1. silicon phosphide (SiP) (R3m, #160): HSE12 conduction-band effective mass 0.31 mₑ
2. HfTe (P-6m2): r²SCAN+SOC density of states within about 0.2 eV of the Fermi energy 0.117 states/eV per atom